crystal; symmetry; case; functional; remark; result
bare Ru(0001); -; "C atom (bonded to H, N and 2 C; C-N 1.44 Å, C-C 1.52 Å) of intact adsorbed SiH3(NiPr2), coverage 0.99 per nm²"; r2SCAN on r2SCAN+rVV10 geometries; at best metastable, as a reacted form is lower; "Bader charge on C in the ground state 0.45 e; Bader charge of C with the core hole (hole charge included) -0.68 e; number of electrons gained by the adsorbate on core-hole formation from Bader analysis, which overestimates the charge transfer 0.50"
Bi₂Nb₃S₆; P6₃/mcm; r2SCAN-relaxed structure; r2SCAN; -; "a-axis ρ₀λ figure of merit in the constant-mean-free-path approximation 29.0 ×10⁻¹⁶ Ω m²; c-axis ρ₀λ figure of merit in the constant-mean-free-path approximation 54.0 ×10⁻¹⁶ Ω m²; ρλ product (constant mean free path, from the direction-averaged conductivity) 34.3 ×10⁻¹⁶ Ω m²"
otherwise H-covered Si(111); -; band of the bend of SiH bonded to three Si (2 modes per cell) at the reacting site after the step SiH4(g) → SiH3* + H* (at two neighbouring top atoms (bare Si and bare Si)), 1.2 nm² cell; rev-vdW-DF2; "not checked against measurements; the product may have lower forms"; infrared intensity per cell for polarization perpendicular to the surface 0.1 km/mol
reaction of adsorbed H₂O with adsorbed O to form 2 adsorbed OH on aluminum-terminated Al₃Ta(110); -; -; harmonic transition-state theory on rev-vdW-DF2; this method missed its lab check on barriers; "log10(k_f/s⁻¹) at 200 °C, per site at unit coverages 11.1; log10(k_f/s⁻¹) at 300 °C, per site at unit coverages 11.2; log10(k_f/s⁻¹) at 400 °C, per site at unit coverages 11.3; log10(k_rev/s⁻¹) at 300 °C, per site at unit coverages 4.9"